First-principles data

atomic iodine overlayer on the copper (111) surface (0.9 nm² cell) was studied in rev-vdW-DF2, where its work function (4.4 per nm²) equals 4.85 eV, its mean Bader charge per adsorbate (4.4 per nm²) equals -0.25 e, its work function (5.5 per nm²) equals 4.88 eV, its mean Bader charge per adsorbate (5.5 per nm²) equals -0.24 e, its work function (6.7 per nm²) equals 4.93 eV and its mean Bader charge per adsorbate (6.7 per nm²) equals -0.24 e.
Within r2SCAN+rVV10, La at the Bi position in BiSbTe₃ (space group P2/m) (an ordered alloy) is found to have a Bader charge of the La atom (defect charge 0) of 1.70 e.